Calculated properties

Within harmonic transition-state theory on RPBE//rev-vdW-DF2, the step HCHO* → HCO* + H* on p-cymene-precovered Ru(0001) (0.6 p-cymene/nm²) (1.59 nm² cell, cymene: p-cymene) (remark: an adsorbed state may be short-lived) is found to have a log10 of the backward rate constant in s⁻¹ (300 °C, per site at unit coverages) of 8.1.
Within harmonic transition-state theory on r2SCAN+rVV10//rev-vdW-DF2, the reaction O2* → 2 O* on Rh(211) precovered with 1.7 (MeCp) per nm² (1.78 nm² cell) (remark: the same calculation in rev-vdW-DF2 missed its lab check on clean surfaces' barriers; the layer has a lower arrangement that the search missed; counts from the reactant's rearranged layer; the top may be too high, as its layer is in a higher form than the reactant's; the slab's lower magnetic state isn't used) is found to have a log10 of the backward rate constant in s⁻¹ (300 °C, per site at unit coverages) of -11.0.
the step in which adsorbed NH3 and adsorbed F react to give adsorbed NH2 and adsorbed HF on Ir(100) was studied in harmonic transition-state theory on r2SCAN+rVV10//rev-vdW-DF2 (remark: the same calculation in rev-vdW-DF2 missed its lab check on barriers), where its log10 of the backward rate constant in s⁻¹ (300 °C, per site at unit coverages) equals 5.1.
the elementary step BH3* → BH2* + H* on F-covered Mo(321) with 10.8 preadsorbed F atoms per nm² (slab cell with a surface area of 1.11 nm²) was studied in harmonic transition-state theory on r2SCAN+rVV10//rev-vdW-DF2 (remark: the same calculation in rev-vdW-DF2 missed its lab check on clean surfaces' barriers), where its log10 of the backward rate constant in s⁻¹ (300 °C, per site at unit coverages) equals 11.4.